Co2P (space group Pnma) | r2SCAN+rVV10 | density ρ: 7.82 g/cc | energy above the convex hull of competing phases: 40 meV per atom | cohesion energy: 4.93 eV/atom | density of states at the Fermi energy: 0.26 per eV per atom [experiment: density = 7.55 g/cm³ (X-ray)]